First-principles data

According to PET-OMat-S (machine-learned potential), the Ru_Co^0 defect in RuCoGaSi (F-43m) (pure-element reservoirs, 32-atom supercell) has an E_f of -0.53 eV.
According to r2SCAN, the V_Ti^0 defect in BaSrTiSe4 (P21/m) (pure-element reservoirs, 28-atom supercell) has an E_f of 5.99 eV.
At the PBEsol level, a neutral Pt vacancy (site 5 of 5) in Y3Pt12Ga (P4/mmm) (32-atom cell, from the pure elements) shows an E_f of 1.36 eV.
At the HSE06 level, the V_In^0 defect (site 3 of 4) in In2GaAlSb4 (Pm) (pure-element reservoirs, 32-atom supercell) (remark: doubtful: it includes the strain energy of another functional's geometry) shows an E_f of 3.13 eV.
According to r2SCAN+SOC, the V_Nb^0 defect (site 3 of 3) in Nb5Ir7 (Pmm2) (in the iridium-rich limit, using a cell of 24 atoms) (remark: doubtful: it includes the strain energy of another functional's geometry) has an E_f of 1.88 eV.
According to r2SCAN+SOC, the Al_Sc^0 defect in Sc2Ga2Al (P4/mbm) (pure-element reservoirs, 30-atom supercell) (remark: doubtful: it includes the strain energy of another functional's geometry) has an E_f of 2.11 eV.
At the r2SCAN level, the V_S^0 defect (next to 3 Cd and 1 Mg) in MgCd6ZnS8 (P-42m) (pure-element reservoirs, 32-atom supercell) shows an E_f of 3.12 eV.
At the r2SCAN level, the V_Y^0 defect (15-fold site) in Y3AlN (Cmcm) (pure-element reservoirs, 30-atom supercell) shows an E_f of 2.81 eV.